Calculated properties

triclinic CaGe₂O₅, Fe-on-Ge substitution (FeGe), site 1b, x/a = 0, y/b = 0, z/c = 0.5
functional: r²SCAN with HSE06 band edges
unpaired-spin count for q = +1: 3
unpaired-spin count for q = 0: 4
unpaired-spin count for q = -1: 5

rhombohedral HfS₂ [R3̄m, rhombohedral], Nb-on-Hf substitution (NbHf)
functional: r²SCAN+rVV10 with HSE06 band edges
zero-phonon line (ZPL) for hole capture at q = 0: 0.95 eV
d_FC (hole capture, initial charge state 0): 0.31 eV
average phonon energy ⟨ħω⟩ for hole trapping at a defect of charge 0: 31 meV
lower bound on the Huang–Rhys factor S for hole capture in charge state 0: 9.9
classical barrier for nonradiative hole capture in charge state 0: 0.34 eV
peak emission energy E_em for hole capture at charge 0 (if radiative): 0.64 eV